HISS gives substitutional hafnium (Hf_In) near the interface in an amorphous HfO₂-on-In₃GaZn₂O₈ stack, both layers amorphous (3.1 Å into the amorphous In3GaZn2O8 from interface 1, at a site bonded to 5 O, Fermi level at the VBM of amorphous In3GaZn2O8, against hcp Hf and tetragonal In) (remark: one site in one model; a hybrid's energy for a metal is a doubtful reference; not checked against measurements) a formation energy for a defect charge of +1 of -8.25 eV. r2SCAN gives a Ga atom (with a share of the trapped electrons; neighbours O at 1.86, 1.87 and 1.97 Å; nearest metal Ga at 2.39 Å; 2.34 Å from the defect) at interstitial H (charge -1; as a hydroxyl; nearest metals Ga at 2.3 Å, Zn at 2.5 Å, In at 2.6 Å, Ga at 3.1 Å and In at 3.1 Å) in amorphous In-Ga-Zn oxide (In:Ga:Zn = 2:3:1) (remark: such values missed their lab check; a learned potential made the glass; metals trap two of the electrons, and in HSE06 such forms are almost never as stable as charge +1; includes a lasting rearrangement of the glass) a C_Q(⁷¹Ga) of -26.1 MHz and a quadrupolar asymmetry parameter ηQ of 0.85. r²SCAN+rVV10//rev-vdW-DF2 predicts that the reaction Ir(acac)(CO)₂* → Ir(CH₃C(O)CC(CH₃)O)(CO)₂* + H* on Ir(111) precovered with 11.2 Al per nm² (1.61 nm² cell, acac: acetylacetonate) (remark: the same calculation in rev-vdW-DF2 missed its lab check on clean surfaces' barriers; the barrier may be far too high, as the path may not begin at the reactant's lowest pose; the surface itself rearranges; the search may have missed a lower arrangement of the layer; the barrier may be too low, as DFT didn't follow the whole path) has a transition-state energy referenced to the vapour-phase reactant of -3.10 eV. r2SCAN gives an undercoordinated C site (three Si neighbors, one dangling bond) to which F has been added near the boundary between SiO₂ and the polar planes of 4H-SiC (model 2) (depth 0.9 Å in the 4H-SiC, SiO₂ on C-face (0001̄), interface 2) (remark: one site in one model; the site was built around H, so may be tight; a lower structure may be missing; not checked against measurements) a binding energy (positive if bound) relative to interstitial F 7.2 Å into the 4H-SiC, Fermi level at the VBM of 4H-SiC of 3.84 eV, a binding energy (positive if bound) relative to interstitial F 7.2 Å into the 4H-SiC, Fermi level at mid-gap of 4H-SiC of 3.60 eV and a binding energy of F (positive for bound) referenced to the F interstitial 7.2 Å deep in 4H-SiC, EF at the conduction-band minimum of 4H-SiC of 1.01 eV. harmonic transition-state theory on RPBE//rev-vdW-DF2 gives *CH₃C(CH₂)OH → *CH₃C(CH)OH + *H over Pt(111) a log10 of the forward rate constant in s⁻¹ at 200 °C of 5.4, a log10 of the forward rate constant in s⁻¹ at 300 °C of 6.7, a log10 of the forward rate constant in s⁻¹ at 400 °C of 7.6, a log10(k_rev/s⁻¹) at 300 °C, per site at unit coverages of 6.3 and a log10 of the reactive sticking coefficient at 300 °C of -8.3. LAK with a full core hole on r²SCAN geometries gives an O atom (neighbours Zn at 1.98 Å (which has 3 O), Zn at 2.09 Å (5 O), In at 2.20 Å (6 O), In at 2.23 Å (5 O); 2.45 Å from the defect) at an O vacancy (charge 0; the missing O was bonded to 3 In and 1 Zn; nearest metals In at 1.7 Å, Zn at 1.8 Å, In at 2.2 Å, In at 3.0 Å and In at 3.3 Å) in In-Zn-O in the amorphous phase (In:Zn at. ratio 2:1) (convolved with a 1 eV broadening function, energies calibrated on the observed peak of ZnO) (remark: such values missed their lab check; a learned potential made the glass; it may ionize in a larger cell) an O K-edge XANES onset energy at σ = 0.25 Mb of 530.84 eV, an E_centroid (O K-edge XAS, 528–548 eV) of 538.24 eV, a X-ray absorption peak energy Ep (O K edge, 1st of 3 peaks) of 532.8 eV, an O K-edge absorption peak energy (2nd of 3 peaks) of 534.5 eV and an O K-edge absorption peak energy (3rd of 3 peaks) of 537.6 eV. DD-RSH-CAM gives the Si interstitial (Siᵢ) in ordered Mg₀.₅Zn₀.₅Se [P4̄m2, no. 115] (ordered phase of the alloy) (remark: a lower state may be missing; the guest may have taken a host atom's site; a further charge may be stable; this method missed its lab check) an upper limit of the stable charge-state range of 4 e. HSE06 on r²SCAN geometries gives Rh interstitial in a-Hf₂Si₂O₅N₂ (charge q = +1, EF − E_VBM = Eg/2, mean of the per-cell minimum-energy sites) (remark: not checked against measurements; a learned potential made the glass) a solution energy with a gas-phase Rh atom as reference of -2.85 eV. optB88-vdW//rev-vdW-DF2 predicts that Co(acac)3 adsorbed on Co/Si-terminated CoSi(100) precovered with 2.6 CH3 per nm² (1.56 nm² cell, acac: acetylacetonate) (remark: the same calculation in rev-vdW-DF2 missed its lab check on clean surfaces) has an adsorption energy E_ads (negative = bound) of -2.09 eV and an E_ads − E_ads(clean surface), positive if weaker of 0.23 eV. optB88-vdW on rev-vdW-DF2 geometries gives an ordered monolayer of the amine C10H6F17N (R-NH2 → RNH2*, R = 1H,1H,2H,2H-perfluorodecyl) on bare θ-TaN(0001), ending in Ta (2.69 molecules per nm², 1 per cell) (remark: not checked against measurements; the uncoated surface has a lower, rebuilt form) a SAM formation energy per molecule vs the unfunctionalized surface and gas-phase precursor (negative if exothermic) of -2.32 eV. r²SCAN+rVV10 gives (Sr, Ge)-codoped w-GaN with Sr on 4.17% and Ge on 4.17% of cation sites (fully relaxed, single Ga₄₄Sr₂Ge₂N₄₈ SQS) a mean basal-plane Born effective charge of N (⊥ c) of -2.66 e and a mean Born effective charge of nitrogen parallel to the c axis of -2.78 e. PBE0-D3(BJ)/SMD//B3LYP-D4 with no outer waters gives the aqueous conversion of [Cd(C4H5O6)(H2O)6]⁺ (capped trigonal prismatic, singlet, ligand bound by 1 carboxyl O, protonated at alcohol O ×2 and carboxyl O) to [Cd(C4H5O6)(H2O)4]⁺ (octahedral, singlet, ligand bound by 2 carboxyl O, protonated at alcohol O ×2 and carboxyl O) (balanced by liquid water; ligand, in any protonation state: L-tartrate) (remark: not checked against measurements) a standard-state Gibbs free energy change (25 °C) of -18.6 kJ mol⁻¹. ωB97M-V//r²SCAN+rVV10 gives the ligand transfer O* + WOF4 → O-WOF3* + F*, which hands F to a top Mo atom (originally bonded to 6 O) on pristine α-MoO₃(010) (lateral cell area of 1.29 nm²) (remark: not checked against measurements; the slab may be too thin) an E_ads of the reactant prior to reaction (more negative = stronger binding) of -0.64 eV, a reaction energy referenced to the separated reactants of 0.41 eV and a reaction energy relative to the separated reactants, at the most favorable site found of 0.23 eV. CCSD(T)//ωB97X-D3(BJ) gives the gas-phase dissociative ionization e⁻ + GaBr3(OMe2) → GaBr2(OMe2)⁺ + Br + 2 e⁻ (remark: not checked against measurements) a thermochemical threshold at 0 K of 10.21 eV. HSE06 on r²SCAN geometries gives an O atom (bonded to 2 In and 2 Zn; 3.32 Å from the defect) at interstitial H (charge +1; as a hydroxyl; nearest metals Zn at 2.3 Å, Zn at 2.5 Å, In at 2.8 Å, In at 2.8 Å and In at 3.0 Å) in In-Zn-O in the amorphous phase (In:Zn at. ratio 1:3) (remark: such values missed their lab check; a learned potential made the glass; includes a lasting rearrangement of the glass) a ¹⁷O quadrupolar coupling constant C_Q of 1.63 MHz. RPBE//rev-vdW-DF2 gives the reaction Al(N(CH3)2)2(Cp)* → Al(N(CH3)2)(Cp)* + N(CH3)2* on Al/Cu-terminated η2-CuAl(001) (axes b < c < a) (remark: this method puts whole depositions too far uphill; an adsorbate's ring lies on the surface, and has nearly left its metal) a ΔE of reaction with adsorbates at infinite separation of -0.19 eV.